Simulation summary

| formula | case | theory | remark | stable charge state across the Si$_{0.75}$Ge$_{0.25}$ band gap [e] |
|---|---|---|---|---|
| SiO$_{2}$ on Si$_{0.75}$Ge$_{0.25}$(001) strained to the silicon lattice | Si dangling bond (backed by two Si and one Ge, a model of the Pb1 centre) with added NH2 near the interface, 1.0 Å deep in Si$_{0.75}$Ge$_{0.25}$, measured from interface 1 | HISS | one site in one model; shallow levels aren't counted; a lower structure may be missing; the passivant also bonds to other atoms; its depth differs with its charge | 0.00 |